With r2SCAN, we obtain for an ultrathin sheet of IPPt (in-plane ε_xx = ε_yy = +4%) (remark: doubtful) an ionization potential (IP) of 4.55 eV.